| Formula | Space group | Theory | D_calc [g/cm^3] | Average nearest-neighbor distance [Å] | a-axis lattice constant [Å] | Cell parameter along the c axis [Å] | Mean bond length at the Mn site for 12-fold coordination [Å] | Mean bond length at the Co site for 12-fold coordination [Å] |
|---|---|---|---|---|---|---|---|---|
| MnCoFe3Ni3 | I4mm | r2SCAN | 8.242 | 2.469 | 4.990 | 14.80 | 2.554 | 2.522 |